Calculated properties

DFT-r2SCAN gives Cl in place of Si at the Σ3 (111)[1-10] symmetric tilt boundary of CaF2-structure NiSi2 (Si-site substitution at the loosest site, GB area per solute 0.88 nm²) (remark: not checked against measurements) an E_seg vs. substitutional solute in bulk NiSi2 (E_seg < 0: segregation favored) of -2.11 eV.